{"formula": "BaZn₂Ni", "sg": "R3m", "xc": "PBEsol", "bulk modulus B [GPa]": 54}
{"formula": "Nb₂VMn", "sg": "Fm3̄m", "xc": "PBEsol", "bulk modulus B [GPa]": 212}
{"formula": "NaKO", "sg": "R3m", "xc": "MACE-MPA-0 (machine-learned potential)", "bulk modulus B [GPa]": 29}
{"formula": "Rh₂PdGa", "sg": "I4/mmm", "xc": "PBEsol", "bulk modulus B [GPa]": 226}
{"formula": "Y₂NiZn", "sg": "P4/mmm", "xc": "MACE-MPA-0 (machine-learned potential)", "bulk modulus B [GPa]": 67}
{"formula": "RbK₂TlI₄", "sg": "P2/m", "xc": "SevenNet-l3i5 (machine-learned potential)", "bulk modulus B [GPa]": 11}
{"formula": "Ba₂SrLu₄O₉", "sg": "R3", "xc": "PBEsol", "bulk modulus B [GPa]": 123}
{"formula": "CdHg2S2Se", "sg": "Cmc21", "xc": "PET-OMAD-S (machine-learned potential)", "bulk modulus B [GPa]": 56}
{"formula": "Rb₂ThPbSeS₃", "sg": "Pm", "xc": "SevenNet-0 (machine-learned potential)", "bulk modulus B [GPa]": 31}
{"formula": "Ta₂W₂Nb", "sg": "I4mm", "xc": "PBEsol", "bulk modulus B [GPa]": 242}
{"formula": "BeHg₃Te₃S", "sg": "R3m", "xc": "PET-OMat-S (machine-learned potential)", "bulk modulus B [GPa]": 39}
{"formula": "Zr₂WTa₃", "sg": "R3̄m", "xc": "PET-OMat-S (machine-learned potential)", "bulk modulus B [GPa]": 153}
{"formula": "ScRhCuZn", "sg": "F-43m", "xc": "PET-OMAD-S (machine-learned potential)", "bulk modulus B [GPa]": 133}
{"formula": "SrCaAuP", "sg": "F4̄3m", "xc": "PBEsol", "bulk modulus B [GPa]": 55}
{"formula": "LiAgPbF6", "sg": "P312", "xc": "SevenNet-0 (machine-learned potential)", "bulk modulus B [GPa]": 32}
{"formula": "YAgGa", "sg": "P6₃/mmc", "xc": "PBEsol", "bulk modulus B [GPa]": 84}
{"formula": "Ta₅ZrC₃", "sg": "P3m1", "xc": "MACE-MPA-0 (machine-learned potential)", "remark": "doubtful: the cell is unstable against strain in DFT", "bulk modulus B [GPa]": 245}
{"formula": "SrCaAu₂Sn₂", "sg": "P3̄m1", "xc": "PBEsol", "bulk modulus B [GPa]": 58}
{"formula": "Sc₃Al₄Ge₂", "sg": "P6̄2m", "xc": "PBEsol", "bulk modulus B [GPa]": 92}
{"formula": "CdHg₆Te₇", "sg": "R3m", "xc": "Stillinger-Weber (force field)", "bulk modulus B [GPa]": 42}
{"formula": "MgCd₂Sn", "sg": "P4/mmm", "xc": "PBEsol", "bulk modulus B [GPa]": 54}
{"formula": "InGa4AsSb4", "sg": "R3m", "xc": "PBEsol", "bulk modulus B [GPa]": 51}
{"formula": "RuWO₄", "sg": "I4₁md", "xc": "PBEsol", "bulk modulus B [GPa]": 272}
{"formula": "Nb₃IrRu₂", "sg": "P4/mmm", "xc": "PET-OMat-S (machine-learned potential)", "bulk modulus B [GPa]": 228}